We ran r²SCAN+rVV10 on AuBaLaSSe₂ (Cmcm) (remark: without LO-TO splitting) and found that its highest Γ-point phonon frequency is 263 cm⁻¹.
When Ag2Cr2O7 (C2/m) is calculated with r2SCAN meta-GGA (remark: without LO-TO splitting), the highest Γ-point phonon frequency is 937 cm⁻¹.